3C-SiC [F-43m], Pt on C's site, charge +1, 1 unpaired electron, no free-carrier scattering, 1e20 defects/cm³; HSE06 (partly with r²SCAN force constants) + T-matrix and Boltzmann transport (remark: the same calculation in r2SCAN missed its lab check on dopants that give free carriers; the defect's scattering is probably a little low; leaves out scattering by the defect's spin or reorientation; from a small supercell, whose images affect the defect strongly); ⟨τph-def⁻¹⟩ at 2 THz (IFC perturbation only): 0.14 ns⁻¹; ⟨τph-def⁻¹⟩ at 3 THz (IFC perturbation only): 0.84 ns⁻¹; ⟨τph-def⁻¹⟩ at 4 THz (IFC perturbation only): 4.0 ns⁻¹; ⟨τph-def⁻¹⟩ at 6 THz (IFC perturbation only): 110 ns⁻¹; ⟨τph-def⁻¹⟩ at 8 THz (IFC perturbation only): 140 ns⁻¹; ⟨τph-def⁻¹⟩ at 12 THz (IFC perturbation only): 97 ns⁻¹